Calculated properties

| Formula | Space group | Method | Result |
|---|---|---|---|
| Mg2Al3MoS8 | R-3m | DFT-r2SCAN | average spin moment per Mo atom including induced moments 3 μB |
| NbTlRbBr6 | #15 | r2SCAN+rVV10 | average spin moment per Nb atom including induced moments 1 μB |